| Compound | System | Functional | Total energy per atom referenced to zero strain [meV per atom] | Mean in-plane stress σ_∥ (positive = tensile) [GPa] |
|---|---|---|---|---|
| indium phosphide | +2% (110) biaxial strain, out-of-plane dimension fixed | r2SCAN | 10.06 | 2.994 |